Mg6Zn2In (Immm); r2SCAN meta-GGA; occupation n_3d per Zn atom: 10; occupied Zn 3d band centre relative to EF: -7.77 eV; occupation n_5s per In atom: 1.7; occupied In 5s band centre relative to EF: -5.90 eV; occupation n_5p per In atom: 3.8; occupied In 5p band centre relative to EF: -2.72 eV
Y3Cu3Si (C2/m); r2SCAN meta-GGA; occupation n_4d per Y atom: 2.1; occupied Y 4d band centre relative to EF: -2.04 eV; occupation n_3d per Cu atom: 9.7; occupied Cu 3d band centre relative to EF: -3.40 eV; occupation n_3p per Si atom: 3.4; occupied Si 3p band centre relative to EF: -2.86 eV
TlNO2 (P3_121); r2SCAN meta-GGA; occupation n_6s per Tl atom: 1.9; mean energy of the filled thallium 6s states measured from the valence band edge: -3.48 eV; occupation n_6p per Tl atom: 0.6; mean energy of the filled thallium 6p states measured from the valence band edge: -3.89 eV; occupation n_2p per N atom: 2.5; mean energy of the filled nitrogen 2p states measured from the valence band edge: -6.29 eV
YCoSiN (P4/nmm); r2SCAN meta-GGA; occupation n_4d per Y atom: 1.7; occupied Y 4d band centre relative to EF: -3.69 eV; occupation n_3d per Co atom: 8.0; occupied Co 3d band centre relative to EF: -1.93 eV; occupation n_3p per Si atom: 2.5; occupied Si 3p band centre relative to EF: -4.12 eV